First-principles data

With ωB97M-V/SMD//B3LYP-D4, we obtain for the first transition state in the aqueous cleavage of the Si-C bond of Si(OH)3-CH2Si(OH)3 (a cluster model of SiC or SiCO) by water (3 further explicit waters, in pure water, associative path; at this point: Si-O forms and 2 H transfers) a Si–C(leaving group) Wiberg bond index of 0.71, a charge of the central Si in Knizia's intrinsic atomic orbital scheme of 1.78 e, an IAO-derived partial atomic charge on the C being displaced of -1.18 e and a WBI(Si–O, forming) of 0.51.

Calculations on the first transition state in the aqueous oxidation of the Si-C bond of Si(OH)F2-CH2SiH3 (a cluster model of SiC or SiCO) by HO2⁻ (3 further explicit waters, etchant at 1 mol/L, multistep oxidation; at this point: Si-O forms) with ωB97M-V/SMD//B3LYP-D4 yield a Si–C(leaving group) Wiberg bond index of 0.79, a charge of the central Si in Knizia's intrinsic atomic orbital scheme of 1.91 e, an IAO-derived partial atomic charge on the C being displaced of -1.14 e and a WBI(Si–O, forming) of 0.14.

With ωB97M-V/SMD//B3LYP-D4, we obtain for the third transition state in the aqueous cleavage of the Si-C bond of SiF3-CH2OH (a cluster model of a low-k film, as made or after a plasma) by HF2⁻ (3 further explicit waters, etchant at 1 mol/L, associative path; at this point: Si-C breaks and H transfer) a Si–C(leaving group) Wiberg bond index of 0.34, a charge of the central Si in Knizia's intrinsic atomic orbital scheme of 1.97 e and an IAO-derived partial atomic charge on the C being displaced of -0.49 e.

With ωB97M-V/SMD//B3LYP-D4, we obtain for the first intermediate in the aqueous oxidation of the Si-C bond of Si(OH)F2-CH2SiH3 (a cluster model of SiC or SiCO) by H2O2 with F⁻ (3 further explicit waters, etchant at 1 mol/L, its parts already together, multistep oxidation; at this point: adduct) a Si–C(leaving group) Wiberg bond index of 0.75, a charge of the central Si in Knizia's intrinsic atomic orbital scheme of 1.89 e and an IAO-derived partial atomic charge on the C being displaced of -1.12 e.

Calculations on the second transition state in the aqueous cleavage of the Si-C bond of SiF3-CH2SiH3 (a cluster model of SiC or SiCO) by water (helped by NH3) (3 further explicit waters, etchant at 1 mol/L, associative path; at this point: Si-O forms, Si-C breaks and H transfer) with ωB97M-V/SMD//B3LYP-D4 yield a Si–C(leaving group) Wiberg bond index of 0.33, a charge of the central Si in Knizia's intrinsic atomic orbital scheme of 1.94 e, an IAO-derived partial atomic charge on the C being displaced of -1.10 e and a WBI(Si–O, forming) of 0.43.